HSEsol gives Y₄Ni₃Ga (space group Pmm2, no. 25) a density of states within about 0.4 eV of the Fermi level of 0.597 states/eV per atom.
HSE06 gives LaYPd₂ (space group P4/mmm, no. 123) a density of states within about 0.4 eV of the Fermi level of 0.630 states/eV per atom.
PBEsol gives GaAlNP (space group P4̄m2, no. 115) a density of states within about 0.4 eV of the Fermi level of 0.107 states/eV per atom.
rev-vdW-DF2 predicts that neutral antisite tantalum on the tungsten sublattice (site 1 of 3) in TaW₃SSe₇ (space group P3m1, no. 156) (cell size N_atoms = 36) has a density of states within about 0.4 eV of the Fermi level of 0.300 states/eV per atom.
HSE12s predicts that W substituting for Tc in TcBr3 (space group Pmmn) (25% W) has a density of states within about 0.4 eV of the Fermi level of 0.435 states/eV per atom.
r2SCAN gives Mg2Pd5Ag4Au (space group Cm) a density of states within about 0.4 eV of the Fermi level of 0.319 states/eV per atom and an energy of mixing from Mg2Pd5Au5 and Mg2Pd5Ag5 in the C2/m structure of -6.388 meV/atom.
HISS gives a neutral vacant thallium site in TlPdF₃ (space group Pm3̄m, no. 221) (cell size N_atoms = 40) a density of states within about 0.4 eV of the Fermi level of 0.210 states/eV per atom.
PBEsol gives a neutral Lu vacancy in LuIr3B2 (space group P6/mmm) (36-atom cell) a density of states within about 0.4 eV of the Fermi level of 0.356 states/eV per atom.
rSCAN gives 1T-tungsten diselenide a density of states within about 0.4 eV of the Fermi level of 0.450 states/eV per atom.
BEEF-vdW gives an aluminum-on-boron substitution in orthorhombic ruthenium diboride (site fraction 1/16) a density of states within about 0.4 eV of the Fermi level of 0.273 states/eV per atom.
r2SCAN predicts that Zn substituting for Cu in Cu2HgSnS2Te2 (space group C2) (1 in 8) has a density of states within about 0.4 eV of the Fermi level of 0.216 states/eV per atom.
HSE12s predicts that a lithium-on-copper substitution (site 1 of 2) in Ag₃Cu₄ (space group R3, no. 146) (doped with 6.25% lithium) has a density of states within about 0.4 eV of the Fermi level of 0.233 states/eV per atom.
r2SCAN+SOC predicts that a tantalum-on-tungsten substitution (site 1 of 2) in W₃O₈ (space group P2/c, no. 13) (doped with 16.7% tantalum) (remark: doubtful: the average over energy may be far from the value at the Fermi level itself, and can even change the other way) has a density of states within about 0.4 eV of the Fermi level of 0.320 states/eV per atom.
OFR2 gives Cr2Co3Ni3S8 (space group F222) a density of states within about 0.4 eV of the Fermi level of 0.744 states/eV per atom, a spin polarisation near the Fermi level of -14.31 % and a largest spin moment on one atom of 1.469 μB.
r2SCAN+rVV10 predicts that Rb₂OsF₆ (space group P3̄m1, no. 164) (remark: doubtful: the run may have ended in a false, metastable or unconverged electronic or spin state) has a density of states within about 0.4 eV of the Fermi level of 0.335 states/eV per atom and a spin polarisation near the Fermi level of -100 %.
SCAN+rVV10 predicts that La₂CuZn₄Ga₃ (space group P4̄m2, no. 115) has a density of states within about 0.4 eV of the Fermi level of 0.436 states/eV per atom.
r2SCAN gives a lanthanum-on-barium substitution in BaSrGe₂ (space group Pmc2₁, no. 26) (site fraction 1/8) a density of states within about 0.4 eV of the Fermi level of 0.427 states/eV per atom.
LDA gives Ti₂CF₂ MXene a density of states within about 0.4 eV of the Fermi level of 0.344 states/eV per atom.
r2SCAN+rVV10 predicts that a neutral vacant selenium site (site 7 of 8) in TiSn₂PtSe₈ (space group P1, no. 1) (cell size N_atoms = 24) has a density of states within about 0.4 eV of the Fermi level of 0.259 states/eV per atom.
r2SCAN predicts that neutral antisite yttrium on the gallium sublattice in Y₄Ga₂O (space group I4/mmm, no. 139) (cell size N_atoms = 35) has a density of states within about 0.4 eV of the Fermi level of 0.576 states/eV per atom.
r2SCAN+SOC predicts that a tungsten-on-molybdenum substitution (next to 4 Mo and 4 Nb) in Nb₇Mo₅ (space group Cmmm, no. 65) (site fraction 1/10) has a density of states within about 0.4 eV of the Fermi level of 0.820 states/eV per atom.
LDA predicts that AgNi₅Se₈ (space group I4̄m2, no. 119) has a density of states within about 0.4 eV of the Fermi level of 0.657 states/eV per atom.
r2SCAN+D3(BJ)-ATM gives a sulfur-on-selenium substitution (3-fold site) in Mo₄GaSe₈ (space group I4̄m2, no. 119) (site fraction 1/16) (remark: doubtful: the cells may differ in a second way, such as a distortion that only some of them made, so their differences needn't come from the stated change) a density of states within about 0.4 eV of the Fermi level of 0.281 states/eV per atom, a spin polarisation near the Fermi level of -15.80 %, a net spin moment of the cell of 1.993 μB and a largest spin moment on one atom of 0.218 μB.
r2SCAN predicts that a neutral vacant lanthanum site in La₂Ir₄AlSn₃ (space group P4̄m2, no. 115) (cell size N_atoms = 30) has a density of states within about 0.4 eV of the Fermi level of 0.569 states/eV per atom.